Formula  Case  Functional  Remark  Result
HF-mediated Sc–O bond scission in the Sc2O3 model cluster ScF2(H2O)-OSc(OH)2(H2O) in water  3 further explicit waters, etchant at 1 mol/L, a path on which the metal first binds the new group  ωB97M-V/SMD//B3LYP-D4  this method missed its lab check; the metal has fewer neighbors than in many solids, so may react far more easily than its film; the metal may hold too few waters; ωB97M-V's barriers on metals are below measured ones; forms with a further bridge, which can be much lower, were left out  gas-phase electronic part of the Gibbs energy barrier at 25 °C 29.2 kJ/mol; continuum solvation part of the Gibbs energy barrier at 25 °C 20.6 kJ/mol; zero-point part of the Gibbs energy barrier at 25 °C -3.8 kJ/mol; entropic (-TΔS) part of the Gibbs energy barrier at 25 °C 5.7 kJ/mol
reaction Mo(PhMe)2(g) + 3 H2(g) → Mo(s) + PhMe(g) + 7/2 C2H4(g)  -  optB88-vdW//rev-vdW-DF2  this method missed its lab check, putting depositions too far uphill  electronic reaction energy -0.15 eV; reaction free energy with each gas at 1 bar (200 °C) -0.90 eV; reaction free energy with each gas at 1 bar (300 °C) -1.13 eV; reaction free energy with each gas at 1 bar (400 °C) -1.35 eV